r2SCAN meta-GGA gives orthorhombic Zn₃Pt₂Y in Cmmm a density of states N(E) averaged over approximately E_F ± 0.4 eV of 0.441 states/eV per atom and a maximum zone-centre vibrational frequency of the computational cell of 256.8 cm-1. r2SCAN+D3(BJ) predicts that triclinic Sn₂NbHfS₄Se₄ in P1̄ has a density of states N(E) averaged over approximately E_F ± 0.4 eV of 0.233 states/eV per atom and a maximum zone-centre vibrational frequency of the computational cell of 304.9 cm-1. r2SCAN meta-GGA gives tetragonal Sn₂Zn₄CdMg₅ in I4/mmm (+0.8% biaxial strain in the (001) plane) a density of states N(E) averaged over approximately E_F ± 0.4 eV of 0.323 states/eV per atom. SCAN gives C54 titanium disilicide in Fddd a density of states N(E) averaged over approximately E_F ± 0.4 eV of 0.347 states/eV per atom. optB88-vdW predicts that hexagonal MoTiW₂Te₈ in P6̄m2 has a density of states N(E) averaged over approximately E_F ± 0.4 eV of 0.272 states/eV per atom. vdW-DF-cx gives orthorhombic NiTaGe in Pnma a density of states N(E) averaged over approximately E_F ± 0.4 eV of 0.556 states/eV per atom. r2SCAN meta-GGA predicts that CoNi3Si8 in Pm-3m (-2.25% uniaxial strain along [110], other dimensions held) has a density of states N(E) averaged over approximately E_F ± 0.4 eV of 0.132 states/eV per atom, a strain energy of 6.340 meV atom⁻¹ and a σ_uniaxial (tensile > 0) of -7.401 GPa. DFT (PBEsol) predicts that tetragonal Cr₂LaSi₂C in P4/mmm has a density of states N(E) averaged over approximately E_F ± 0.4 eV of 0.741 states/eV per atom. HSE03 gives monoclinic Pt₃Ru₆Nb₂Ta in C2/m a density of states N(E) averaged over approximately E_F ± 0.4 eV of 0.517 states/eV per atom and an excess enthalpy over a mechanical mixture of P4/mmm NbRu₂Pt and P4/mmm TaRu₂Pt of -0.076 meV atom⁻¹. WC predicts that gamma-magnesium silver antimonide has a density of states N(E) averaged over approximately E_F ± 0.4 eV of 0.160 states/eV per atom. AM05 predicts that Zr5MoN6 in P-6m2 has a density of states N(E) averaged over approximately E_F ± 0.4 eV of 0.411 states/eV per atom. r2SCAN meta-GGA predicts that hexagonal Nb₆As₅P in P6̄2m has a density of states N(E) averaged over approximately E_F ± 0.4 eV of 0.279 states/eV per atom.